Compound, Space group, Method, Density of states at the Fermi level [per eV per atom]
BaNiZn2Ga, P4/mmm, DFT (r2SCAN), 0.53
europium gallium germanide (Eu3Ga4Ge6), C2/m, DFT (r2SCAN), 0.21
intermetallic ScMg2Zr, P4/mmm, DFT (r2SCAN), 0.86
zirconium nickel palladium arsenide (Zr3Ni3PdAs4), Pm, DFT (r2SCAN), 0.16